| Compound | Symmetry | System | Method | Result |
|---|---|---|---|---|
| wurtzite GaN | - | pair made of P substituting for N and a N vacancy defect, net charge +1 e | r²SCAN | Bader charge of Ga (one atom 1.3 Å from the defect's centre) 0.92 e; Bader charge of Ga (mean over 2 atoms 2.6 Å from the defect's centre) 1.41 e; Bader charge of Ga (mean over 2 atoms 2.8 Å from the defect's centre) 1.45 e; Bader charge of N (mean over 2 atoms 2.8 Å from the defect's centre) -1.59 e; Bader charge of Ga (one atom 3.3 Å from the defect's centre) 1.18 e; Bader charge of N (mean over 2 atoms 3.5 Å from the defect's centre) -1.60 e |
| monoclinic ZnGaInO4 | No. 10 | pair made of a Zn vacancy defect and the H interstitial, host with row-type Ga–Zn order, defect in charge state q = -1 | r²SCAN | Bader charge of Ga (mean over 2 atoms 3.4 Å from the defect's centre) 1.92 e; Bader charge of Zn (one atom 3.4 Å from the defect's centre) 1.34 e; Bader charge of Ga (mean over 2 atoms 3.5 Å from the defect's centre) 1.93 e |
| beta-Ga2O3 | - | Sb substituting for Ga, q = 0, 6-fold coordinated Ga site, host Ga–O bond lengths 1.94–2.07 Å | r²SCAN | Bader charge of Ga (mean over 2 atoms 3.3 Å from the defect's centre) 1.90 e; Bader charge of Ga (one atom 3.4 Å from the defect's centre) 1.91 e |
| cubic GaAs | - | S substituting for As, net charge +1 e | r²SCAN | Bader charge of Ga (mean over 4 atoms 2.5 Å from the defect's centre) 0.75 e; Bader charge of As (mean over 11 atoms 4.0 Å from the defect's centre) -0.66 e |